| formula | symmetry | system | theory | remark | axial ¹⁸¹Ta hyperfine coupling b (A∥ = a + 2b) [MHz] |
|---|---|---|---|---|---|
| zinc-blende gallium arsenide | F4̄3m, no. 216 | Taᵢ defect, charge +1, spin 1, about C3v symmetry, nucleus: Ta with 4 Ga at 2.52 to 2.70 Å and 6 As at 2.83 to 2.89 Å, part of the defect and with the most spin | DFT-HSE06 | transition-metal guests' couplings missed their lab check; the orbital term is left out, and may be large; the isotropic part lacks core polarization; in a test radical the isotropic part was over 25% off the all-electron value | -17.0 |
| ferroelectric orthorhombic hafnium oxide | - | Sr_Hf-Ta_Hf associate, charge -2, spin 1/2, about C1 symmetry, nucleus: Ta with 7 O at 1.90 to 2.30 Å, part of the defect and with the most spin | DFT-HSE06 | transition-metal guests' couplings missed their lab check; the electron may be partly the host's own; the orbital term is left out, and may be large; the isotropic part lacks core polarization; in a test radical the isotropic part was over 25% off the all-electron value | -74.4 |
| monoclinic zirconia | - | La_Zr-Ta_Zr associate, charge +1, spin 1/2, about C1 symmetry, nucleus: Ta with 7 O at 1.90 to 2.33 Å, part of the defect, 2.12 Å from the atom with the most spin | DD-PBE0 on HSE06 geometries | transition-metal guests' couplings missed their lab check; a lower, rearranged state exists; the isotropic part lacks core polarization | 2.72 |
| HfZrO₄ (HZO) | Pc, no. 7 | Ta_Hf-Hᵢ associate, polar orthorhombic phase, Hf and Zr in alternate (001) planes, charge -1, spin 1/2, about C1 symmetry, nucleus: Ta with 1 H at 1.82 Å and 7 O at 2.01 to 2.75 Å, part of the defect and with the most spin | PBEsol on HSE06 geometries | transition-metal guests' couplings missed their lab check; the orbital term is left out, and may be large; the isotropic part lacks core polarization | 50.6 |